{"compound": "tetragonal Bi2 O2 S1", "space_group": "#139", "method": "GGA-PBE", "density [g/cm³]": 8.798, "mean distance to the nearest neighbour [Å]": 2.511, "lattice constant a [Å]": 3.871, "lattice constant c [Å]": 12.14, "mean distance from the S site to its 20 nearest neighbours [Å]": 3.512}
{"compound": "rhombohedral Pb4 S3 Se1", "space_group": "#166", "system": "under biaxial strain of -1.5% in the (0001) plane", "method": "MACE-MPA-0 (machine-learned potential)", "energy relative to the unstrained cell [meV/atom]": 2.594, "mean in-plane stress, positive in tension [GPa]": -0.993}